Within RPBE, the (301) face of ZrPd₄Au₄ intermetallic (space group I4/mmm, no. 139) (remark: on (301), S next to Zr, H to Pd and Zr) is found to have a DFT-RPBE H₂S dissociation barrier relative to the adsorbed molecule of 0.07 eV and an ETS for H₂S dissociation in RPBE of -0.382 eV.